Computed values

| compound | space group | method | reflectance at 450 nm [%] | reflectance at 550 nm [%] | reflectance at 633 nm [%] | reflectance at 650 nm [%] |
|---|---|---|---|---|---|---|
| monoclinic Ca3Zn2Ge4 | C2/m, monoclinic | r2SCAN | 55 | 46 | 47 | 47 |
| cubic Zr4Ni2N | Fd-3m, cubic | r2SCAN | 50 | 46 | 48 | 48 |
| orthorhombic MgIn4Sn3 | Immm, orthorhombic | r2SCAN | 85 | 84 | 85 | 85 |
| monoclinic Mg5Ag2 | C2/c, monoclinic | r2SCAN | 83 | 82 | 82 | 82 |
| tetragonal PtInGe | P4/nmm, tetragonal | r2SCAN | 52 | 60 | 69 | 70 |
| hexagonal CaRu2Zn3 | P6/mmm, hexagonal | r2SCAN | 49 | 52 | 55 | 56 |
| LaNi3Pt2 | P6/mmm | r2SCAN | 57 | 60 | 63 | 64 |
| tetragonal CaY2Mg | P4/mmm, tetragonal | r2SCAN | 56 | 57 | 60 | 60 |
| tetragonal LaPdZnSi2 | I-4m2, tetragonal | r2SCAN | 50 | 46 | 48 | 49 |
| SrIr | P63/mmc | r²SCAN+rVV10 | 36 | 35 | 41 | 40 |
| tetragonal Mg8NiIn5 | I-4, tetragonal | r2SCAN | 82 | 81 | 81 | 81 |
| orthorhombic NiRuRh | Imm2, orthorhombic | r2SCAN | 75 | 78 | 79 | 79 |
| cubic PdAgAl2 | Fm-3m, cubic | r2SCAN | 56 | 57 | 54 | 53 |
| tetragonal LaMgIn5 | P4/mmm, tetragonal | r2SCAN | 64 | 71 | 74 | 75 |
| monoclinic Ti2AsTe6 | C2/m, monoclinic | r²SCAN+rVV10 | 42 | 38 | 38 | 38 |
| Ca4YPd5 | P4/mmm | r2SCAN | 45 | 64 | 71 | 72 |
| orthorhombic TbIrGe2 | Immm, orthorhombic | r2SCAN | 44 | 43 | 42 | 42 |
| monoclinic ordered Sc3GeSe1.5S0.5 | C2/m, monoclinic | r2SCAN | 33 | 39 | 41 | 41 |
| orthorhombic Ba2ZnAl2 | Immm, orthorhombic | r2SCAN | 43 | 45 | 48 | 49 |
| tetragonal SrAg2BS4 | I-42m, tetragonal | r2SCAN | 16 | 11 | 11 | 11 |
| tetragonal Zr5PdZn4 | P4/mmm, tetragonal | r2SCAN | 51 | 57 | 56 | 55 |
| monoclinic Sc3Bi2Te | C2/m, monoclinic | r²SCAN+rVV10 | 43 | 40 | 40 | 40 |
| Ti4Al2ON | P-3m1 | r2SCAN | 50 | 52 | 53 | 54 |
| hexagonal BaPt2In | P63/mmc, hexagonal | r2SCAN | 38 | 52 | 52 | 52 |